Computed values

Formula & Theory & Remark & Reaction energy (each species adsorbed separately) [eV] \\
\hline
O* + HI* → I* + OH* on Ru(0001) & RPBE//rev-vdW-DF2 & not checked against measurements & -1.57 \\